{"formula": "Na2Si3O7", "sg": "C2/c, #15", "xc": "r²SCAN", "bandgap pressure coefficient αP [meV/GPa]": 73.7, "theoretical slope of Eg versus the natural logarithm of volume [eV]": -7.71, "theoretical V(∂Eg^dir/∂V) [eV]": -7.71, "modulus of hydrostatic compression [GPa]": 105}
{"formula": "Ca2PbI6", "sg": "R-3m, #166", "xc": "r2SCAN+rVV10", "bandgap pressure coefficient αP [meV/GPa]": 5.4, "theoretical slope of Eg versus the natural logarithm of volume [eV]": -0.07, "theoretical V(∂Eg^dir/∂V) [eV]": 0.84, "modulus of hydrostatic compression [GPa]": 13.7}
{"formula": "NbP2Se6", "sg": "P1, #1", "xc": "r2SCAN+rVV10", "bandgap pressure coefficient αP [meV/GPa]": -69.9, "theoretical slope of Eg versus the natural logarithm of volume [eV]": 1.24, "theoretical V(∂Eg^dir/∂V) [eV]": 0.32, "volume scaling exponent of the magnetic moment": 0.25, "modulus of hydrostatic compression [GPa]": 17.7}
{"formula": "Cd2OS", "sg": "Cmc2_1, #36", "xc": "r²SCAN", "bandgap pressure coefficient αP [meV/GPa]": 29.3, "theoretical slope of Eg versus the natural logarithm of volume [eV]": -2.28, "theoretical V(∂Eg^dir/∂V) [eV]": -3.16, "modulus of hydrostatic compression [GPa]": 77.8}